Computed values

At the HSE06 level, a regular Si-Si bond with added H and OH near the interface of SiO2 on Si0.75Ge0.25(001) strained to Si (1.6 Å into the Si0.75Ge0.25 from interface 1) (remark: one site in one model; a lower structure may be missing; its depth differs with its charge; not checked against measurements) shows an energy of the passivation reaction with H$_{2}$ and O$_{2}$ molecules as atom reservoirs, Fermi level at the mid-gap of Si$_{0.75}$Ge$_{0.25}$, exothermic < 0 of -2.65 eV and a passivation reaction energy (negative if exothermic) from H2O (Fermi level at mid-gap of Si0.75Ge0.25) of -0.03 eV.